{"formula": "HfMoMn₄", "sg": "F-43m", "xc": "r2SCAN meta-GGA", "reflectance at a wavelength of 450 nm [%]": 56, "reflectance at a wavelength of 550 nm [%]": 55, "reflectance at a wavelength of 633 nm [%]": 57, "reflectance at a wavelength of 650 nm [%]": 57}
{"formula": "Y3AsS2", "sg": "Immm", "xc": "r2SCAN meta-GGA", "reflectance at a wavelength of 450 nm [%]": 16, "reflectance at a wavelength of 550 nm [%]": 7, "reflectance at a wavelength of 633 nm [%]": 53, "reflectance at a wavelength of 650 nm [%]": 62}
{"formula": "PuB6", "sg": "Pm-3m", "xc": "r2SCAN meta-GGA", "reflectance at a wavelength of 450 nm [%]": 30, "reflectance at a wavelength of 550 nm [%]": 31, "reflectance at a wavelength of 633 nm [%]": 37, "reflectance at a wavelength of 650 nm [%]": 38}
{"formula": "La₂YSn", "sg": "P4/mmm", "xc": "r2SCAN meta-GGA", "reflectance at a wavelength of 450 nm [%]": 46, "reflectance at a wavelength of 550 nm [%]": 60, "reflectance at a wavelength of 633 nm [%]": 60, "reflectance at a wavelength of 650 nm [%]": 60}
{"formula": "RbKHgZnAs₂", "sg": "P3m1", "xc": "r2SCAN+rVV10", "reflectance at a wavelength of 450 nm [%]": 34, "reflectance at a wavelength of 550 nm [%]": 32, "reflectance at a wavelength of 633 nm [%]": 27, "reflectance at a wavelength of 650 nm [%]": 27}
{"formula": "CoAgAl₂", "sg": "P4/mmm", "xc": "r2SCAN meta-GGA", "reflectance at a wavelength of 450 nm [%]": 45, "reflectance at a wavelength of 550 nm [%]": 47, "reflectance at a wavelength of 633 nm [%]": 47, "reflectance at a wavelength of 650 nm [%]": 47}
{"formula": "Ti4WC4N", "sg": "R-3m", "xc": "r2SCAN meta-GGA", "reflectance at a wavelength of 450 nm [%]": 39, "reflectance at a wavelength of 550 nm [%]": 34, "reflectance at a wavelength of 633 nm [%]": 35, "reflectance at a wavelength of 650 nm [%]": 36}
{"formula": "Cu3Au-type PdAu₃", "xc": "r2SCAN meta-GGA", "reflectance at a wavelength of 450 nm [%]": 54, "reflectance at a wavelength of 550 nm [%]": 51, "reflectance at a wavelength of 633 nm [%]": 59, "reflectance at a wavelength of 650 nm [%]": 60}
{"formula": "Li₂NbO₃", "sg": "Immm", "xc": "r2SCAN meta-GGA", "reflectance at a wavelength of 450 nm [%]": 9, "reflectance at a wavelength of 550 nm [%]": 33, "reflectance at a wavelength of 633 nm [%]": 34, "reflectance at a wavelength of 650 nm [%]": 34}
{"formula": "La₂CuGe₆", "sg": "Amm2", "xc": "r2SCAN meta-GGA", "reflectance at a wavelength of 450 nm [%]": 51, "reflectance at a wavelength of 550 nm [%]": 58, "reflectance at a wavelength of 633 nm [%]": 60, "reflectance at a wavelength of 650 nm [%]": 61}
{"formula": "ScCoCuAl", "sg": "F-43m", "xc": "r2SCAN meta-GGA", "reflectance at a wavelength of 450 nm [%]": 41, "reflectance at a wavelength of 550 nm [%]": 48, "reflectance at a wavelength of 633 nm [%]": 55, "reflectance at a wavelength of 650 nm [%]": 54}
{"formula": "LaZnGa2Al", "sg": "I-4m2", "xc": "r2SCAN meta-GGA", "reflectance at a wavelength of 450 nm [%]": 57, "reflectance at a wavelength of 550 nm [%]": 57, "reflectance at a wavelength of 633 nm [%]": 56, "reflectance at a wavelength of 650 nm [%]": 57}
{"formula": "Zr₃Zn₂In", "sg": "P4/mmm", "xc": "r2SCAN meta-GGA", "reflectance at a wavelength of 450 nm [%]": 50, "reflectance at a wavelength of 550 nm [%]": 49, "reflectance at a wavelength of 633 nm [%]": 51, "reflectance at a wavelength of 650 nm [%]": 51}
{"formula": "Y₄IrAl", "sg": "F-43m", "xc": "r2SCAN meta-GGA", "reflectance at a wavelength of 450 nm [%]": 56, "reflectance at a wavelength of 550 nm [%]": 52, "reflectance at a wavelength of 633 nm [%]": 45, "reflectance at a wavelength of 650 nm [%]": 45}
{"formula": "Zr4Al", "sg": "I4/m", "xc": "r2SCAN meta-GGA", "reflectance at a wavelength of 450 nm [%]": 58, "reflectance at a wavelength of 550 nm [%]": 59, "reflectance at a wavelength of 633 nm [%]": 60, "reflectance at a wavelength of 650 nm [%]": 60}
{"formula": "CaZn₂Al₅", "sg": "Immm", "xc": "r2SCAN meta-GGA", "reflectance at a wavelength of 450 nm [%]": 74, "reflectance at a wavelength of 550 nm [%]": 71, "reflectance at a wavelength of 633 nm [%]": 64, "reflectance at a wavelength of 650 nm [%]": 64}
{"formula": "SnTaS₂", "sg": "P6₃/mmc", "xc": "r2SCAN meta-GGA", "reflectance at a wavelength of 450 nm [%]": 36, "reflectance at a wavelength of 550 nm [%]": 41, "reflectance at a wavelength of 633 nm [%]": 49, "reflectance at a wavelength of 650 nm [%]": 52}
{"formula": "Ag₄In₂Ga₅", "sg": "Immm", "xc": "r2SCAN meta-GGA", "reflectance at a wavelength of 450 nm [%]": 80, "reflectance at a wavelength of 550 nm [%]": 80, "reflectance at a wavelength of 633 nm [%]": 81, "reflectance at a wavelength of 650 nm [%]": 81}
{"formula": "Fe₂Al₃Si₃", "sg": "P2₁/c", "xc": "r2SCAN meta-GGA", "reflectance at a wavelength of 450 nm [%]": 50, "reflectance at a wavelength of 550 nm [%]": 48, "reflectance at a wavelength of 633 nm [%]": 47, "reflectance at a wavelength of 650 nm [%]": 47}
{"formula": "Ba₄Cu₃Ag", "sg": "Pmm2", "xc": "r2SCAN meta-GGA", "reflectance at a wavelength of 450 nm [%]": 42, "reflectance at a wavelength of 550 nm [%]": 53, "reflectance at a wavelength of 633 nm [%]": 60, "reflectance at a wavelength of 650 nm [%]": 60}
{"formula": "Y₂PdPt₂", "sg": "P4/mbm", "xc": "r2SCAN meta-GGA", "reflectance at a wavelength of 450 nm [%]": 50, "reflectance at a wavelength of 550 nm [%]": 51, "reflectance at a wavelength of 633 nm [%]": 50, "reflectance at a wavelength of 650 nm [%]": 51}
{"formula": "La6Rh2In", "sg": "C2/m", "xc": "r2SCAN meta-GGA", "reflectance at a wavelength of 450 nm [%]": 53, "reflectance at a wavelength of 550 nm [%]": 57, "reflectance at a wavelength of 633 nm [%]": 59, "reflectance at a wavelength of 650 nm [%]": 59}
{"formula": "Ba₂ZnIn₃Al₄", "sg": "P-4m2", "xc": "r2SCAN meta-GGA", "reflectance at a wavelength of 450 nm [%]": 63, "reflectance at a wavelength of 550 nm [%]": 60, "reflectance at a wavelength of 633 nm [%]": 59, "reflectance at a wavelength of 650 nm [%]": 59}
{"formula": "SrRh₂SiP", "sg": "I4mm", "xc": "r2SCAN meta-GGA", "reflectance at a wavelength of 450 nm [%]": 45, "reflectance at a wavelength of 550 nm [%]": 47, "reflectance at a wavelength of 633 nm [%]": 48, "reflectance at a wavelength of 650 nm [%]": 50}
{"formula": "BaPdGe₂", "sg": "Pmmn", "xc": "r2SCAN meta-GGA", "reflectance at a wavelength of 450 nm [%]": 40, "reflectance at a wavelength of 550 nm [%]": 41, "reflectance at a wavelength of 633 nm [%]": 42, "reflectance at a wavelength of 650 nm [%]": 42}
{"formula": "Zn₇Ga₃", "sg": "C2/m", "xc": "r2SCAN meta-GGA", "reflectance at a wavelength of 450 nm [%]": 80, "reflectance at a wavelength of 550 nm [%]": 78, "reflectance at a wavelength of 633 nm [%]": 76, "reflectance at a wavelength of 650 nm [%]": 75}
{"formula": "MnPd2Zn", "sg": "I4/mmm", "xc": "r2SCAN meta-GGA", "reflectance at a wavelength of 450 nm [%]": 62, "reflectance at a wavelength of 550 nm [%]": 62, "reflectance at a wavelength of 633 nm [%]": 62, "reflectance at a wavelength of 650 nm [%]": 62}
{"formula": "Cu₂AgGa₂", "sg": "Cmmm", "xc": "r2SCAN meta-GGA", "reflectance at a wavelength of 450 nm [%]": 66, "reflectance at a wavelength of 550 nm [%]": 67, "reflectance at a wavelength of 633 nm [%]": 71, "reflectance at a wavelength of 650 nm [%]": 72}
{"formula": "Pd₉CuGa₂", "sg": "P4/mmm", "xc": "r2SCAN meta-GGA", "reflectance at a wavelength of 450 nm [%]": 56, "reflectance at a wavelength of 550 nm [%]": 64, "reflectance at a wavelength of 633 nm [%]": 65, "reflectance at a wavelength of 650 nm [%]": 65}
{"formula": "La₂YMg₃Ir₂Pt", "sg": "Amm2", "xc": "r2SCAN meta-GGA", "reflectance at a wavelength of 450 nm [%]": 53, "reflectance at a wavelength of 550 nm [%]": 53, "reflectance at a wavelength of 633 nm [%]": 55, "reflectance at a wavelength of 650 nm [%]": 55}
{"formula": "BaSn₂Bi₂", "sg": "R-3m", "xc": "r2SCAN+rVV10", "reflectance at a wavelength of 450 nm [%]": 64, "reflectance at a wavelength of 550 nm [%]": 62, "reflectance at a wavelength of 633 nm [%]": 55, "reflectance at a wavelength of 650 nm [%]": 55}
{"formula": "MoPt₂GeSi₂", "sg": "Pmc2₁", "xc": "r2SCAN meta-GGA", "reflectance at a wavelength of 450 nm [%]": 46, "reflectance at a wavelength of 550 nm [%]": 44, "reflectance at a wavelength of 633 nm [%]": 47, "reflectance at a wavelength of 650 nm [%]": 48}